{"formula": "Co (cobalt)", "sg": "Fm-3m, No. 225", "case": "substitutional-interstitial Ti-C pair (Ti on the Co site), separated by 3.05 Å, 3 host atoms adjacent to both, 6 Co around C, 108-site supercell", "xc": "r²SCAN", "closest C-Co contact [Å]": 1.86}